First-principles data

Compound, Functional, u_rms(O) along a at 298 K [Å], Square root of the b-axis mean-square displacement of O at 298 K [Å], r.m.s. amplitude of thermal vibration of O along the c-axis at T = 298 K [Å]
linarite (PbCu(SO4)(OH)2), r²SCAN+rVV10, 0.125, 0.127, 0.119